First-principles data

Calculations on ScCoIn2 (Cmcm) with r²SCAN + spin-orbit coupling yield an orbital moments (spins along a, Sc) of -0.006 μB, an orbital moments (spins along c, Sc) of -0.009 μB and an orbital moments (spins along c, Co) of 0.068 μB.
Calculations on tetragonal Ti3Co2Rh (P4/mmm, tetragonal) with r²SCAN + spin-orbit coupling yield an orbital moments (spins along a, Rh) of 0.008 μB.
With r²SCAN + spin-orbit coupling, we obtain for hexagonal Co3Rh (P6_3/mmc, hexagonal) an orbital moments (spins along c, Rh) of 0.059 μB and an orbital moments (spins along a, Rh) of 0.058 μB.
Calculations on monoclinic NaFeF4 (sodium tetrafluoroferrate) (P2_1/c, monoclinic) with r²SCAN + spin-orbit coupling yield an orbital moments (spins along b, Fe) of 0.011 μB and an orbital moments (spins along [301], Fe) of 0.012 μB.
Calculations on orthorhombic Sc4Co3Ir (Pmmm, orthorhombic) with r²SCAN + spin-orbit coupling yield an orbital moments (spins along a, Ir) of 0.016 μB and an orbital moments (spins along [0 1 0.57], Ir) of 0.022 μB.
With r²SCAN + spin-orbit coupling, we obtain for orthorhombic YMnIr (Imma, orthorhombic) an orbital moments (spins along b, Mn) of 0.017 μB and an orbital moments (spins along c, Mn) of 0.015 μB.
Calculations on orthorhombic Ni2Pd3Pt3 (Immm, orthorhombic) with r²SCAN + spin-orbit coupling yield an orbital moments (spins along a, Ni) of 0.035 μB and an orbital moments (spins along b, Ni) of 0.036 μB.
With r²SCAN + spin-orbit coupling, we obtain for rhombohedral Sc2FeAl3 (R-3m, rhombohedral) an orbital moments (spins along c, Sc) of 0.001 μB, an orbital moments (spins along c, Fe) of 0.065 μB, an orbital moments (spins along a, Sc) of -0.002 μB and an orbital moments (spins along a, Fe) of 0.062 μB.
Calculations on tetragonal YFeGa5 (P4/mmm, tetragonal) with r²SCAN + spin-orbit coupling yield an orbital moments (spins along c, Fe) of 0.045 μB and an orbital moments (spins along a, Fe) of 0.057 μB.
With r²SCAN + spin-orbit coupling, we obtain for trigonal K2LiCrCl6 (P-3m1, trigonal) an orbital moments (spins along [110], Cr) of -0.015 μB and an orbital moments (spins along [1 −1 0], Cr) of -0.015 μB.
Calculations on tetragonal LaGdV2O8 (I-4m2, tetragonal) with r²SCAN + spin-orbit coupling yield an orbital moments (spins along c, Gd) of 0.014 μB and an orbital moments (spins along a, Gd) of 0.014 μB.
Calculations on Sc2Fe2B2C (C2/m) with r²SCAN + spin-orbit coupling yield an orbital moments (spins along b, Fe) of 0.009 μB and an orbital moments (spins along [1 0 −0.40], Fe) of 0.007 μB.
Calculations on rhombohedral Sc2Co3Ru (R-3m, rhombohedral) with r²SCAN + spin-orbit coupling yield an orbital moments (spins along c, Sc) of -0.016 μB, an orbital moments (spins along c, Ru) of 0.040 μB, an orbital moments (spins along a, Sc) of -0.012 μB and an orbital moments (spins along a, Ru) of 0.039 μB.
Calculations on Fe2Co3 (I4/mmm) with r²SCAN + spin-orbit coupling yield an orbital moments (spins along c, Fe) of 0.052 μB and an orbital moments (spins along a, Fe) of 0.052 μB.
Calculations on MgMnB14 (Imma) with r²SCAN + spin-orbit coupling yield an orbital moments (spins along b, Mn) of 0.002 μB and an orbital moments (spins along c, Mn) of 0.001 μB.
With r²SCAN + spin-orbit coupling, we obtain for Rh4Pt8In (C2/m) an orbital moments (spins along [1 0 −0.52], In) of -0.003 μB and an orbital moments (spins along b, In) of -0.003 μB.
Calculations on tetragonal CrMnAl4 (P4/mmm, tetragonal) with r²SCAN + spin-orbit coupling yield an orbital moments (spins along c, Cr) of 0.002 μB, an orbital moments (spins along c, Mn) of 0.021 μB, an orbital moments (spins along a, Cr) of 0.003 μB and an orbital moments (spins along a, Mn) of 0.024 μB.
Calculations on MnRh2Ir8 (C2/m) with r²SCAN + spin-orbit coupling yield an orbital moments (spins along b, Rh) of 0.004 μB, an orbital moments (spins along [0.22 0 1], Mn) of 0.086 μB and an orbital moments (spins along [0.22 0 1], Rh) of -0.003 μB.
With r²SCAN + spin-orbit coupling, we obtain for orthorhombic NbMnGa (Imma, orthorhombic) an orbital moments (spins along b, Mn) of 0.002 μB and an orbital moments (spins along c, Mn) of 0.002 μB.
With r²SCAN + spin-orbit coupling, we obtain for ZrCoZn11 (C2/m) an orbital moments (spins along [1 0 −0.41], Zr) of 0.005 μB, an orbital moments (spins along [1 0 −0.41], Co) of 0.093 μB and an orbital moments (spins along b, Zr) of 0.006 μB.
Calculations on rhombohedral EuMg(CO3)2 (R-3, rhombohedral) with r²SCAN + spin-orbit coupling yield an orbital moments (spins along c, Eu) of -0.007 μB and an orbital moments (spins along a, Eu) of -0.005 μB.
Calculations on triclinic GeVSe3 (P-1, triclinic) with r²SCAN + spin-orbit coupling yield an orbital moments (spins along [1 −0.97 −0.05], V) of -0.025 μB and an orbital moments (spins along [1 0.99 0.06], V) of -0.028 μB.
Calculations on monoclinic K2TcBr4Cl2 (C2/m, monoclinic) with r²SCAN + spin-orbit coupling yield an orbital moments (spins along [0.84 0 1], Tc) of 0.037 μB, an orbital moments (spins along [0 1 0.04], Tc) of 0.000 μB, an orbital moments (spins along [0 1 0.04], Br) of 0.004 μB and an orbital moments (spins along [0 1 0.04], Cl) of 0.005 μB.
With r²SCAN + spin-orbit coupling, we obtain for NbV3Se2S6 (Pmm2) an orbital moments (spins along c, Se) of 0.004 μB.